Compound; Symmetry; Theory; Remark; Ba2PrSbO6–Sr2PrSbO6 mixing energy (Fm-3m endmembers as reference) [meV atom⁻¹]
BaSrPrSbO6; F-43m; DFT-PBEsol; doubtful: the cell and its end members may not have kept one structure; 1.461